Computed values

With GGA-PBEsol, we obtain for Co₂Cu [P4/mmm] a lattice constant a of 3.965 Å, a lattice constant c of 2.485 Å, a density of 7.711 g/cm³ and a mean distance to the nearest neighbour of 2.340 Å.
Calculations on ScInAlN₃ [I4mm] with GGA-PBE yield a lattice constant a of 3.181 Å, a lattice constant c of 13.26 Å, a density of 5.664 g/cm³ and a mean distance to the nearest neighbour of 2.089 Å.
With GGA-PBE, we obtain for ordered Ge₀.₇₅Si₀.₂₅O₂ [Immm] (uniaxially strained by -1.2% along [100]) a lattice constant a of 5.638 Å, a lattice constant b of 6.280 Å, a lattice constant c of 6.298 Å, a density of 5.570 g/cm³, a mean distance to the nearest neighbour of 1.838 Å and a shortest distance from Si to its first shell of neighbours of 1.786 Å.
With PBE+D3(BJ), we obtain for TaNbMo₂S₈ [Imm2] a lattice constant a of 3.224 Å, a lattice constant b of 23.96 Å, a lattice constant c of 5.591 Å, a density of 5.553 g/cm³, a mean distance to the nearest neighbour of 2.430 Å and a shortest distance from Ta to its first shell of neighbours of 2.442 Å.
With GGA-PBEsol, we obtain for ZrGeO₄ [Cmmm] (pressurized to 3 GPa) a lattice constant a of 6.505 Å, a lattice constant b of 6.643 Å, a lattice constant c of 3.051 Å, a density of 5.740 g/cm³, a mean distance to the nearest neighbour of 1.933 Å and a shortest distance from Zr to its first shell of neighbours of 2.053 Å.
With GGA-PBE, we obtain for Ga₂AlSb₃ [P3m1] (+0.8% (0001) biaxial strain) a lattice constant a of 4.418 Å, a lattice constant c of 21.63 Å, a density of 4.829 g/cm³, a mean distance to the nearest neighbour of 2.704 Å, a shortest distance from Sb to its first shell of neighbours of 2.701 Å and a longest distance from Sb to its first shell of neighbours of 2.711 Å.
Calculations on KCrAs₂O₇ [C2] (-4.5% (001) biaxial strain) with GGA-PBEsol (remark: doubtful: the cells may differ in a second way, such as a distortion that only some of them made, so their differences needn't come from the stated change) yield a lattice constant a of 7.398 Å, a lattice constant c of 8.087 Å, a density of 3.111 g/cm³, a mean distance to the nearest neighbour of 1.816 Å, a shortest distance from O to its first shell of neighbours of 1.694 Å and a longest distance from O to its first shell of neighbours of 1.783 Å.
With GGA-PBE, we obtain for Pb₃GeTeSe₃ [Cm] a lattice constant a of 8.997 Å, a lattice constant b of 8.891 Å, a lattice constant c of 6.175 Å, a density of 7.118 g/cm³, a mean distance to the nearest neighbour of 2.866 Å and a β of the conventional cell of 90.14 °.